Simulation summary

Chromium hopping between interstitial positions in orthorhombic nickel monosilicide (space group Pnma) (axes b < a < c) was studied in PBEsol on r2SCAN geometries, where its Cr magnetic moment at the saddle point equals 1.58 μ_B. Cr substituting for Pt at the unstable stacking fault for 1/6[11-2] slip on (111) in cubic platinum (space group Fm-3m) was studied in r2SCAN (remark: this method probably overstates the magnetism), where its μ(Cr) at the nearest site to the fault plane equals 3.03 μ_B and its local magnetic moment on Cr in the bulk-like region away from the fault equals 2.95 μ_B. Within optB86b-vdW on r2SCAN geometries, Cr$_{\mathrm{Mo}}$ in orthorhombic molybdenum hemicarbide (space group Pbcn) is found to have a μ(Cr) of 0.23 μ_B. Chromium diffusing by the vacancy mechanism in hexagonal tungsten monocarbide (space group P-6m2) (on W's site, paired with a vacancy of W) was studied in PBEsol on r2SCAN geometries, where its Cr magnetic moment at the saddle point equals 0 μ_B.